Crystal	Symmetry	System	Method	Remark	Zr 3d binding energy shift relative to defect-free bulk in the initial-state approximation (single atom 2.8 Å from the defect centre) [eV]	Hf 4f binding energy shift relative to defect-free bulk in the initial-state approximation (single atom 4.3 Å from the defect centre) [eV]	Zr 3d binding energy shift from the defect-free crystal in the initial-state approximation, for one atom 5.2 Å from the defect centre (lower value of 2 site types at this distance) [eV]	Initial-state ΔEB(Zr 3d) w.r.t. perfect crystal (one atom at r = 5.2 Å from defect center, higher-valued of 2 site types at this r) [eV]
ordered Hf₀.₅Zr₀.₅O₂	Pc, #7	Ta–Si complex (Ta_Hf–Si_Hf), polar orthorhombic, layer-by-layer Hf/Zr ordering on (001), defect charge -1	r²SCAN	such values missed their lab check, which had only other elements	-0.03	-0.50	-0.37	-0.26